Computed values

Formula & Space group & Functional & σ$_{abs}$/V for a small spherical nanoparticle in water at λ = 400–700 nm [μm²/μm³] & σ$_{abs}$/V for a small spherical nanoparticle in water at λ = 700–1350 nm [μm²/μm³] \\
\hline
CaLa2Ga6 & P6/mmm & r2SCAN & 14 & 6.9 \\
Al3 La5 Ni2 & Cmcm & r2SCAN & 17 & 4.9 \\
Au1 Ga3 Ge2 Y3 & P-62m & r2SCAN & 11 & 4.9 \\
Np1 O6 Pa2 & P-3m1 & r2SCAN+U & 4.4 & 8.4 \\
Ni6 Si4 Zr1 & P-6m2 & r2SCAN & 13 & 5.7 \\
Ca3Pt2Ga9 & Immm & r2SCAN & 15 & 4.2 \\
Ca1 S6 Y4 & Cmcm & r2SCAN & 7.7 & 24 \\
Al1 Cu1 & P2$_{1}$/m & r2SCAN & 9.0 & 4.0 \\